| Crystal | Symmetry | Functional | Volume [Å³ per atom] |
|---|---|---|---|
| ordered MgSe₀.₄Te₀.₆ | C2/m | DFT (PBE) | 24.4 |
| ordered Sn₀.₄Ge₀.₆Se₀.₄Te₀.₄S₀.₂ | Cm | DFT (PBEsol) | 25.3 |